Calculated properties

Q: What does PBE0-D3(BJ)//ωB97X-D3(BJ) give for the gas-phase reaction WF6 + Si(NH2)(OSiH3)3 → W(NH2)F5 + SiF(OSiH3)3 (second reactant: a molecular model of an amino group on oxide; surface modeled: silicon oxynitride) (remark: not checked against measurements; DFT didn't confirm the whole path)?
A: The enthalpy of the singlet transition state for step 1 of 2 relative to the separated reactants at 298 K is 32.3 kJ mol⁻¹.

Q: What does PBEsol ΔSCF on r2SCAN+rVV10 geometries give for a C atom (bonded to 3 H and C; one of 6 alike) of intact adsorbed 2,2,6,6-tetramethyl-3,5-heptanedione (enol) on hydroxylated monoclinic HfO2(-111), with 2.3 terminal OH and 2.3 bridging OH per nm² (coverage 0.57 per nm²) (remark: its lab check passed, but had no case like this; at best metastable, as a reacted form is lower)?
A: The C 1s binding energy (referenced to the vacuum level of the adsorbate-free surface, calibrated to one measured line) is 290.08 eV.

Task: estimate the r2SCAN+rVV10//rev-vdW-DF2 result for the AlH$_2$–Cl bond-breaking step AlH$_2$Cl* → AlH$_2$* + Cl* on Al-terminated D023-ZrAl$_3$(110) (remark: the same calculation in rev-vdW-DF2 missed its lab check).
Answer: E$_a$ from the adsorbed reactant 0.41 eV and apparent activation barrier, referenced to the gas-phase reactant -1.99 eV

Task: estimate the harmonic transition-state theory on rev-vdW-DF2 result for the reaction RhF6* → RhF5* + F* on Si-terminated MnP-type RhSi(011) (axes b < a < c) precovered with 10.1 F per nm² (1.58 nm² cell) (remark: this method missed its lab check on clean surfaces' barriers; the layer has a lower arrangement that the search missed; the saddle has no imaginary mode on a rigid slab; a structure isn't fully relaxed; the surface itself rearranges; the layer rearranges into a higher form than its reference, and a lower one may exist; may include a further rebuilding of the surface; any barrier to entering the layer is left out; may be too fast, as any rise to the separated fragments isn't counted).
Answer: log10 of the reactive sticking coefficient at 300 °C, neglecting site blocking by the layer 0.0

Q: What does HSE06 on r2SCAN geometries give for an O atom (bonded to 2 In and 1 Ga; 3.54 Å from the defect) at an O vacancy holding one H (charge -1; as H on metal; the missing O was bonded to 1 In, 2 Ga and 1 Zn; nearest metals Zn at 1.6 Å, Ga at 2.0 Å, Ga at 2.1 Å, In at 2.5 Å and Ga at 2.9 Å) in amorphous In-Ga-Zn oxide (In:Ga:Zn = 2:3:1) (remark: such values missed their lab check; a learned potential made the glass; it may ionize in a larger cell; metals trap two of the electrons, and in HSE06 such forms are almost never as stable as charge +1)?
A: The electric quadrupole coupling constant C_Q of the O-17 nucleus is 5.24 MHz.

Task: estimate the r2SCAN result for vacancy-mediated zirconium diffusion in HfB$_2$ in P6/mmm, No. 191 (on Hf's site, paired with a vacancy of Hf).
Answer: Q$_{Bader}$(Zr), lowest-energy state 1.65 e, m_Zr, lowest-energy state 0 Bohr magnetons, defect-induced volume change upon relaxation, lowest-energy state -1.9 Å³, minimum Zr-B distance in the ground state 2.52 angstrom and minimum Zr-Hf distance in the ground state 3.14 angstrom

Q: What does r2SCAN give for Si2N2O in Cmc21 (sinoite structure, axes c < b < a, in tension along [100], other stresses relaxed) (remark: past the first instability in r2SCAN)?
A: The E$_{strain}$ at tensile strain ε = 30% is 831.3 meV/atom, the E$_{strain}$ at tensile strain ε = 31.7% is 910.9 meV/atom, the E$_{strain}$ at tensile strain ε = 32.5% is 946.7 meV/atom and the E$_{strain}$ at tensile strain ε = 33.1% is 975.4 meV/atom.

Q: What does r2SCAN on r2SCAN+rVV10 geometries give for an Al atom (bonded to 3 C, and to N of the surface) of intact adsorbed AlEt3 on Si(100)-2×1 surface saturated with H–Si–Si–NH$_2$ dimers, all oriented the same way within a row (coverage 0.85 per nm²)?
A: The Bader effective charge of aluminum in the ground state is 2.29 e, the Bader atomic charge q(Al) in the core-hole final state, hole charge counted is 2.33 e and the screening electrons gained by the adsorbate with the core hole (Bader count, which overstates charge transfer) is 0.18.